Computed values

The (11-20) surface of NiCuAl3 (space group R3m) (6.9 Å film) was studied in r2SCAN, where its workfunction equals 4.3 eV.
Within r2SCAN, the (100) surface of ScZrTe (space group P4/nmm) (12.2 Å film) is found to have a workfunction of 3.4 eV.
Within HSE06, a film, in (0001) orientation, of Ni-Sn compound Ni2Sn3 (about 11 Å thick) is found to have a workfunction of 4.0 eV.
Within optB86b-vdW, a film, in (010) orientation, of Hf-In compound HfIn2 (about 14 Å thick) is found to have a workfunction of 4.1 eV.
The (001) surface of ScGe2 (space group Cmcm) (5.7 Å film) was studied in BEEF-vdW, where its workfunction equals 4.1 eV.
A neutral Ni-on-Se antisite in a sheet of Ni5SiSe2 (32-atom cell) was studied in PBEsol (remark: doubtful), where its workfunction equals 4.4 eV.
Within HSE06, the (001) surface plane of Sc-Zr-Fe compound ScZr2Fe (space group Pnma) (8.5 Å film) is found to have a workfunction of 3.5 eV.
The (11-20) surface of MgScS2 (space group R-3m) (7.2 Å film) was studied in mBEEF, where its workfunction equals 3.1 eV.
The (110) surface of Sc3Pd2 (space group P4/mmm) (6.9 Å film) was studied in PBEsol, where its workfunction equals 3.5 eV.
Within HSE06, the (110) surface plane of Ag-Sn compound AgSn (space group I4/m) (15.0 Å film) is found to have a workfunction of 4.3 eV.
a (001)-oriented La3PAs2 surface (space group Immm) (19.3 Å film) was studied in HSE06 (remark: doubtful: this k-mesh is coarse for a metal), where its workfunction equals 3.5 eV.
The (11-20) surface of Y2CuAs2 (space group P63/mmc) (6.1 Å film) was studied in HSE06, where its workfunction equals 3.4 eV.
Within rev-vdW-DF2, the (11-20) surface plane of Ca-Y-Pt-Sn compound CaYPt4Sn2 (space group P-6m2) (6.8 Å film) is found to have a workfunction of 4.1 eV.
Within HLE17, the (110) surface of pyrite PdN2 (space group Pa-3) (5.1 Å film) is found to have a workfunction of 5.9 eV.
The (100) surface plane of W-Zn-Al compound WZnAl2 (space group I-4m2) (5.5 Å film) was studied in LDA, where its workfunction equals 4.7 eV.
The (110) surface of UAs (space group Pm-3m) (9.8 Å film) was studied in r2SCAN+SOC, where its workfunction equals 3.7 eV.
Within PBEsol, the (11-20) surface plane of Pr-Cd compound PrCd2 (space group P6/mmm) (10.2 Å film) is found to have a workfunction of 3.8 eV.
Within r2SCAN+SOC, the (001) surface plane of Pd-Ag compound Pd5Ag2 (space group C2/c) (10.7 Å film) is found to have a workfunction of 4.7 eV.
The (10-10) surface plane of Hf-Ni-Zn-Al compound Hf2Ni4ZnAl (space group P-3m1) (10.5 Å film) was studied in HSE03, where its workfunction equals 3.8 eV.
Within vdW-DF3-opt1, the (110) surface of BaZn (space group Pm-3m) (11.3 Å film) is found to have a workfunction of 2.7 eV.
The (010) surface plane of vanadium tungsten molybdenum silicide VWMo2Si8 (space group Cmm2) (7.8 Å film) was studied in PBEsol, where its workfunction equals 4.4 eV.
Within BEEF-vdW, Ta substituting for W in a sheet of Ag2WSe4 (1 in 4) is found to have a workfunction of 5.7 eV.
Within HSE06, the (010) surface of Ca2O2Cl3 (space group C2/m) (6.0 Å film) is found to have a workfunction of 6.2 eV.
Within PBEsol, the (001) surface plane of Hf-Pd-Au compound HfPdAu2 (space group Pmmn) (20.0 Å film) is found to have a workfunction of 4.7 eV.
Within PBEsol, the (0001) surface of Fe3Pt (space group R-3m) (3.4 Å film) is found to have a workfunction of 4.4 eV.
The (001) surface plane of Mn-Au-Cu compound MnAu5Cu6 (space group Immm) (11.8 Å film) was studied in HSE06, where its workfunction equals 4.6 eV.
a (11-20)-oriented Zr4InGeN2 surface (space group P-6m2) (6.5 Å film) was studied in r2SCAN+SOC, where its workfunction equals 3.4 eV.
The (001) surface plane of aluminum silicide Al12Si (space group Im-3) (7.6 Å film) was studied in r2SCAN, where its workfunction equals 4.1 eV.
The (101) surface plane of hafnium titanium germanide Hf2TiGe2 (space group P4/mbm) (9.8 Å film) was studied in HISS, where its workfunction equals 3.8 eV.
Within r2SCAN+D3(BJ), a sheet of SbNbSe4 (space group C2/m) (1 layer) is found to have a workfunction of 5.4 eV.
Within LDA, an isolated sheet of rhodium manganese telluride RhMn3Te8 (space group R-3m) (2 layers) is found to have a workfunction of 5.1 eV.
Within r2SCAN, the (100) surface of MnFe2Pt (space group I4/mmm) (7.2 Å film) (remark: not the ground state) is found to have a workfunction of 4.2 eV.